Calculated properties

Task: estimate the DFT (r2SCAN) result for a Mo dopant on a Cr site (site 1 of 2) in silver(I) dichromate (Ag2Cr2O7) (P-1) (1 out of 8) (remark: doubtful: the cells may differ in a second way, such as a distortion that only some of them made, so their differences needn't come from the stated change).
Answer: energy of substitution -0.44 eV

Task: estimate the hybrid DFT (HSE06) result for the (001) surface of Ti2VGe6 (C222) (20.0 Å film) (remark: doubtful: it includes the strain energy of another functional's geometry).
Answer: surface formation energy 1.73 J/m^2

Q: What does PBEsol+D3(BJ) give for the (110) face of indium(III) sulfide (In2S3) (Imm2) (thickness t = 11.2 Å)?
A: The EA is 4.75 eV.

Task: estimate the DFT (r2SCAN) result for the KScS2 (11-20) surface (R-3m) (thickness t = 7.6 Å).
Answer: EA 2.42 eV

Task: estimate the optB86b-vdW result for the CrMnAl2 (110) surface (P4mm) (thickness t = 4.1 Å).
Answer: electron work function 4.65 eV

Task: estimate the DFT-PBEsol result for K2MnI2Cl4 (I4/mmm).
Answer: computed band-gap energy 0.20 eV

Q: What does DFT-PBEsol give for a Cr dopant on a vanadium site in VPd2Cu (Fmmm) (1 out of 8)?
A: The N(E) within ~0.4 eV of E_F is 0.786 states/eV per atom, the electron spin polarization in an energy window around E_F is 0.78 %, the total spin magnetic moment of the cell is 1.573 μ_B and the largest atomic spin magnetic moment is 2.913 μ_B.

Task: estimate the DFT-PBEsol result for a neutral vacant U site in cesium monouranate (Cs2UO4) (Cmmm) (cell size N_atoms = 28).
Answer: computed max. energy gap near E_F 1.599 eV and computed highest occupied to lowest unoccupied eigenvalue gap 0.000 eV

Task: estimate the DFT (r2SCAN) result for a Ge dopant on a Ga site (site 1 of 2) in CdGa2Se2Te2 (P1) (1 out of 10).
Answer: lattice parameter a 5.985 angstrom, length of lattice vector b 6.053 angstrom, c 7.053 angstrom, average bond length at the dopant site (4 nearest neighbors) 2.658 angstrom and relative change in volume per atom 0.437 %

Task: estimate the DFT-PBEsol result for Bi substituting for Te in SrLaAgS2Te (Cmcm) (16.7% Bi).
Answer: computed highest occupied to lowest unoccupied eigenvalue gap 0.000 eV

Q: What does DFT (r2SCAN) give for ScAu (Pm-3m)?
A: The lattice parameter a is 3.382 angstrom, the crystal density is 10.38 g cm⁻³, the average distance from each atom to its closest neighbor is 2.929 angstrom and the minimum distance between any two atoms is 2.929 angstrom.
In the lab, ScAu (Pm-3m) shows a = 3.37 Å (CsCl type, 298 K).

Task: estimate the DFT (LDA) result for MgIrRhAl (F-43m).
Answer: N(E) within ~0.2 eV of E_F 0.274 states/eV per atom and mean carrier speed at the Fermi energy 9.032 10⁵ m/s

Q: What does AM05 give for neutral Sb on the In site (next to 4 Sb) in In3Ga2P2Sb3 (Cm) (cell size N_atoms = 30)?
A: The computed highest occupied to lowest unoccupied eigenvalue gap is 0.000 eV.

Q: What does DFT (r2SCAN) give for the neutral Ru self-interstitial in hexagonal close-packed ruthenium metal (36-atom supercell, elemental reference states)?
A: The formation enthalpy is 10.07 eV.

Task: estimate the optB86b-vdW result for NbVO5 (Pmn21) (remark: doubtful: it includes the strain energy of another functional's geometry).
Answer: ΔH_mix relative to V2O5 (Pmmn) and Nb2O5 (Pmmn) 20.63 meV per atom

Task: estimate the HSE12s result for an Al dopant on a Ge site (site 1 of 3) in RhGe4 (P3121) (1 out of 24).
Answer: N(E) within ~0.4 eV of E_F 0.209 states/eV per atom

Task: estimate the DFT-PBEsol result for the SrNiCu2Ga4 (10-10) surface (R-3m) (thickness t = 5.9 Å).
Answer: N(E) within ~0.2 eV of E_F 0.413 states/eV per atom

Task: estimate the DFT (r2SCAN) result for V2WRh (P4/mmm).
Answer: N(E) within ~0.4 eV of E_F 1.036 states/eV per atom

Q: What does DFT-PBEsol give for Nb2W4C3N3 (P3m1)?
A: The formation energy from the elements is -0.50 eV per atom.

Q: What does DFT-PBEsol give for B2 rhodium aluminide?
A: The lattice parameter a is 2.972 angstrom.
As measured, it has a = 2.981 Å (B2).

Q: What does DFT (r2SCAN) give for the (100) surface of Y5Sn3 (I4/mcm) (11.9 Å film)?
A: The surface formation energy is 1.14 J/m^2.

Q: What does CHGNet 0.3.0 (machine-learned potential) give for ordered Mo0.5W0.5O3 (P1) (remark: doubtful)?
A: The highest Gamma-point phonon wavenumber of the calculated cell is 1017 cm-1 and the ΔH_mix relative to MoO3 (Cc) and WO3 (Cc) is 5.235 meV per atom.

Q: What does PET-MAD-S 1.6 (machine-learned potential) give for the ordered TaW4.5Mo0.5 (10-10) surface (P-3m1) (thickness t = 11.6 Å)?
A: The surface formation energy is 3.64 J/m^2.

Task: estimate the HISS+SOC result for a sheet of Sr2ZnO2I2 (I4/mmm) (2 layers).
Answer: computed band-gap energy 3.83 eV

Q: What does DFT-PBEsol give for a (11-20)-oriented slab of ordered Ba0.5Sr0.5F (thickness: approx. 9 Å, indexing: ordered cell, substitution: Ra for outermost Ba)?
A: The electron work function is 2.20 eV.

Q: What does DFT (r2SCAN) give for neutral Ru on the Co site in RuCoGaSi (F-43m) (cell size N_atoms = 32)?
A: The average outward breathing displacement of the defect's nearest neighbours is 0.020 angstrom and the maximum displacement of a host atom from its unrelaxed position is 0.032 angstrom.

Task: estimate the DFT (LDA) result for In substituting for Sn in TiSnTaSe6 (P3m1) (1 in 4) (remark: doubtful: it includes the strain energy of another functional's geometry).
Answer: energy of substitution 0.02 eV

Task: estimate the hybrid DFT (HSE06) result for a neutral vacant Au site (12-fold site) in NiAu3 (P4/mmm) (Au-rich case, periodic cell with 32 atoms) (remark: doubtful: it includes the strain energy of another functional's geometry).
Answer: formation enthalpy 0.77 eV

Task: estimate the r2SCAN+D3(BJ) result for a N dopant on an O site in Ba2LaRuO6 (R-3) (1 out of 18) (remark: not the ground state).
Answer: total spin magnetic moment of the cell 6 μ_B and largest atomic spin magnetic moment 1.807 μ_B

Q: What does DFT (LDA) give for Mg5Au3 (P63/mcm) (remark: doubtful)?
A: The N(E) within ~0.4 eV of E_F is 0.322 states/eV per atom.

Task: estimate the BEEF-vdW result for a nanosheet of ordered PtSe1.8Te0.2 (Cm) (1L).
Answer: computed minimum vertical band gap 1.066 eV

Task: estimate the WC result for SrMg3SnN4 (Cm) (remark: doubtful: it includes the strain energy of another functional's geometry).
Answer: formation energy from the elements -0.83 eV per atom